H at the Σ11 (113)[1-10] symmetric tilt grain boundary of fcc Au, 1 solute atom per 0.71 nm² by r2SCAN (remark: not checked against measurements) -> bulk-to-free-surface segregation energy of an interstitial solute in Au, solute left as cleaved (negative ⇒ segregation favoured) -0.74 eV